With r2SCAN+rVV10, we obtain for Sn7S2Se2Te3 (No. 166) ((0001) plane strained biaxially by +2.4%) a calculated band gap of 0.0 eV.